barium cadmium tin telluride (BaCdSnTe$_4$) [Ama2]
functional: r²SCAN+rVV10
formation energy from the elements: -0.84 eV per atom

Ta$_2$RuAu intermetallic [P4/nmm]
functional: r2SCAN
formation energy from the elements: -0.24 eV per atom